DFT-r2SCAN predicts that La₂Rh₃PdSn₄ (No. 115) has an interband ε2 (3 eV) of 8.2 and an interband ε2 (5 eV) of 7.2.
DFT-r2SCAN gives Sc₃MnRh₄ (No. 123) an interband ε2 (3 eV) of 8.8 and an interband ε2 (5 eV) of 13.
DFT-r2SCAN predicts that SrYGa₃ (No. 63) has an interband ε2 (0.5 eV) of 27, an interband ε2 (0.75 eV) of 26, an interband ε2 (1 eV) of 25, an interband ε2 (1.25 eV) of 22, an interband ε2 (1.5 eV) of 20 and an interband ε2 (2 eV) of 15.
DFT-r2SCAN gives Pd₇AgSb₂ (No. 139) an interband ε2 (0.5 eV) of 70, an interband ε2 (0.75 eV) of 36, an interband ε2 (1 eV) of 29, an interband ε2 (1.25 eV) of 25, an interband ε2 (1.5 eV) of 17 and an interband ε2 (2 eV) of 15.
DFT-r2SCAN gives Pd₁₂CuSn₃ (No. 123) an interband ε2 (3 eV) of 11 and an interband ε2 (5 eV) of 6.2.
DFT-r2SCAN gives Sr₃Ag₄Zn₄ (No. 71) an interband ε2 (3 eV) of 3.4 and an interband ε2 (5 eV) of 3.1.
DFT-r2SCAN gives Hf4MoS (C2/m) an interband ε2 (0.5 eV) of 27, an interband ε2 (0.75 eV) of 26, an interband ε2 (1 eV) of 28, an interband ε2 (1.25 eV) of 28, an interband ε2 (1.5 eV) of 26 and an interband ε2 (2 eV) of 24.
DFT-r2SCAN gives RuRh₅Pt₂ (No. 139) an interband ε2 (3 eV) of 16 and an interband ε2 (5 eV) of 3.9.
DFT-r2SCAN predicts that Y3Rh9Sn3As2 (P-62m) has an interband ε2 (3 eV) of 14 and an interband ε2 (5 eV) of 8.8.
DFT-r2SCAN predicts that La₄Rh₇Bi₆ (No. 229) has an interband ε2 (0.5 eV) of 78, an interband ε2 (0.75 eV) of 51, an interband ε2 (1 eV) of 26, an interband ε2 (1.25 eV) of 27, an interband ε2 (1.5 eV) of 22 and an interband ε2 (2 eV) of 15.
DFT-r2SCAN predicts that Y₄GaS₃ (No. 139) has an interband ε2 (3 eV) of 7.2 and an interband ε2 (5 eV) of 5.4.
DFT-r2SCAN predicts that Mg₈RhIr₂ (No. 71) has an interband ε2 (3 eV) of 11 and an interband ε2 (5 eV) of 3.7.
DFT-r2SCAN predicts that LaNbB₄ (No. 191) has an interband ε2 (3 eV) of 14 and an interband ε2 (5 eV) of 10.
DFT-r2SCAN gives ScIrAs (P-62m) an interband ε2 (0.5 eV) of 28, an interband ε2 (0.75 eV) of 38, an interband ε2 (1 eV) of 21, an interband ε2 (1.25 eV) of 18, an interband ε2 (1.5 eV) of 18 and an interband ε2 (2 eV) of 16.
DFT-r2SCAN predicts that LaPdPt2Si2 (P-3m1) has an interband ε2 (0.5 eV) of 32, an interband ε2 (0.75 eV) of 43, an interband ε2 (1 eV) of 27, an interband ε2 (1.25 eV) of 18, an interband ε2 (1.5 eV) of 16 and an interband ε2 (2 eV) of 11.
DFT-r2SCAN gives Y4CoB14 (P4/mnc) an interband ε2 (0.5 eV) of 48, an interband ε2 (0.75 eV) of 39, an interband ε2 (1 eV) of 22, an interband ε2 (1.25 eV) of 22, an interband ε2 (1.5 eV) of 21 and an interband ε2 (2 eV) of 13.
DFT-r2SCAN gives BaCaMg (No. 129) an interband ε2 (0.5 eV) of 62, an interband ε2 (0.75 eV) of 45, an interband ε2 (1 eV) of 26, an interband ε2 (1.25 eV) of 18, an interband ε2 (1.5 eV) of 12 and an interband ε2 (2 eV) of 6.7.
DFT-r2SCAN gives La₃RhPd₂Sn₃ (No. 189) an interband ε2 (3 eV) of 14 and an interband ε2 (5 eV) of 8.4.